First-principles data

Task: estimate the HSE06 result for TaGe2 (P6_222, No. 180).
Answer: average DOS within approximately ±0.2 eV of the Fermi level 0.297 states/eV per atom

Q: What does PBEsol give for delafossite PtCoO2 (+2.25% shear strain between [1-100] and [0001])?
A: The average DOS within approximately ±0.2 eV of the Fermi level is 0.177 states/eV per atom, the mean carrier speed at the Fermi energy is 6.236 10⁵ m/s, the elastic strain energy is 1.349 meV/atom and the shear stress component is 1.903 GPa.

Task: estimate the rev-vdW-DF2 result for SiP (P6_3mc, No. 186).
Answer: average DOS within approximately ±0.2 eV of the Fermi level 0.284 states/eV per atom, mean carrier speed at the Fermi energy 7.811 10⁵ m/s and relative total energy (Cmc21 phase taken as zero) 195.5 meV/atom

Q: What does PBEsol give for V2Au3 (I4/mmm, No. 139) (on the lattice of Nb2Au3)?
A: The average DOS within approximately ±0.2 eV of the Fermi level is 1.114 states/eV per atom.

Task: estimate the PBEsol result for LuScMn4C4 (F222, No. 22) (+3.6% biaxial strain in the (001) plane, other dimensions held).
Answer: average DOS within approximately ±0.2 eV of the Fermi level 0.809 states/eV per atom, elastic strain energy 46.80 meV/atom and half-trace of the in-plane stress tensor (compression negative) 18.00 GPa

Task: estimate the LDA result for Sb3S4 (R-3m, No. 166).
Answer: average DOS within approximately ±0.2 eV of the Fermi level 0.394 states/eV per atom

Task: estimate the r2SCAN result for NiSn (C2/m).
Answer: average DOS within approximately ±0.2 eV of the Fermi level 0.331 states/eV per atom

Task: estimate the r²SCAN+SOC result for ZrCd3 (Pm-3m, No. 221).
Answer: average DOS within approximately ±0.2 eV of the Fermi level 0.776 states/eV per atom

Q: What does r²SCAN+SOC give for TlCuGa2Te4 (I-42m, No. 121)?
A: The average DOS within approximately ±0.2 eV of the Fermi level is 0.493 states/eV per atom.

Task: estimate the r2SCAN result for VMnAl2 (P4/mmm, No. 123) (-3% biaxial strain in the (001) plane).
Answer: average DOS within approximately ±0.2 eV of the Fermi level 0.485 states/eV per atom, mean carrier speed at the Fermi energy 4.136 10⁵ m/s, DOS spin polarization near EF -28.93 % and largest on-site spin moment 3.044 Bohr magnetons

Q: What does PBEsol give for LuPd5Ge2 (Immm, No. 71)?
A: The average DOS within approximately ±0.2 eV of the Fermi level is 0.416 states/eV per atom.

Task: estimate the LDA result for Pt3Ag (Pmm2).
Answer: average DOS within approximately ±0.2 eV of the Fermi level 1.253 states/eV per atom and mean carrier speed at the Fermi energy 3.033 10⁵ m/s